Simulation summary

* hexagonal BaAu3Bi3 (space group #176), neutral gold-site vacancy, supercell of 28 atoms: DFT (PBEsol) average DOS within approximately ±0.4 eV of the Fermi level 0.410 states/eV per atom
* orthorhombic Sc3Te4 (space group #55), iodine at the tellurium position (4-fold site), sublattice concentration 1/16: DFT (LDA) average DOS within approximately ±0.4 eV of the Fermi level 0.507 states/eV per atom
* hexagonal Pt2Sn3 (space group #194), scandium at the tin position (10-fold site), with 16.7% scandium: DFT (LDA) average DOS within approximately ±0.4 eV of the Fermi level 0.316 states/eV per atom
* tetragonal LaRhAsO (space group #129), antimony at the arsenic position, sublattice concentration 1/8: hybrid DFT (HSE06) average DOS within approximately ±0.4 eV of the Fermi level 0.352 states/eV per atom